First-principles data

K4ScTaCl12 [R-3m] by PBEsol => hole mass (harmonic mean over directions) 2.056 m_e
Pb4CdSe3Te2 [Cm] by PBE => hole mass (harmonic mean over directions) 0.296 m_e, shear modulus (Hill average) 13.40 GPa, Young's modulus (Hill average) 36.38 GPa, Poisson's ratio (Hill average) 0.357, longitudinal speed of sound in a polycrystal 2.789 km/s
ZrSnGe4Si2O16 [Cm], -1.6% strain applied along the [001] axis by r2SCAN => hole mass (harmonic mean over directions) 1.476 m_e, energy relative to the unstrained cell 2.697 meV/atom, uniaxial stress, positive in tension -5.120 GPa
CdBiS2Cl, freestanding sheet by PBEsol => hole mass (harmonic mean over directions) 0.436 m_e
YSc2AlN4 [P4/mmm] by PBE (remark: doubtful: the gap is so narrow that the bands may be inverted) => hole mass (harmonic mean over directions) 0.351 m_e
ScAl3N4 [P3m1] by PBE => hole mass (harmonic mean over directions) 1.362 m_e
MgZnSi2O6 [R3], +1% biaxial strain parallel to (10-10) by PBEsol (remark: doubtful) => hole mass (harmonic mean over directions) 2.463 m_e
HfZrO4 [P-4m2] by vdW-DF-C09 (remark: doubtful) => hole mass (harmonic mean over directions) 1.579 m_e
Na2LaYO4 [C2/m], -3% [100] uniaxial strain, lateral dimensions fixed by PBEsol => hole mass (harmonic mean over directions) 1.422 m_e, energy relative to the unstrained cell 4.221 meV/atom, uniaxial stress, positive in tension -3.091 GPa
Hf3ZrS5Se3 [Pm], +4.5% [100] uniaxial strain, lateral dimensions fixed by PBE+D3(BJ) => hole mass (harmonic mean over directions) 0.296 m_e, energy relative to the unstrained cell 17.53 meV/atom, uniaxial stress, positive in tension 5.422 GPa
RbNaAu6S4 [Cm] by PBEsol => hole mass (harmonic mean over directions) 1.823 m_e
scheelite-type HfGeO4 by RPBE (remark: doubtful) => hole mass (harmonic mean over directions) 1.477 m_e
SnMgSiGeN4 [Cm] by LDA (remark: doubtful) => hole mass (harmonic mean over directions) 0.622 m_e
CaH12O6Br2 [P321], +1% [0001] uniaxial strain, lateral dimensions fixed by LAK (remark: doubtful) => hole mass (harmonic mean over directions) 1.382 m_e
MgHgIn4S8 [F-43m], +1.5% biaxial strain parallel to (110) by r2SCAN => hole mass (harmonic mean over directions) 1.069 m_e, energy relative to the unstrained cell 4.054 meV/atom, mean in-plane stress, positive in tension 1.840 GPa
MgCdGa4O8 [F-43m] by LDA (remark: doubtful) => hole mass (harmonic mean over directions) 3.175 m_e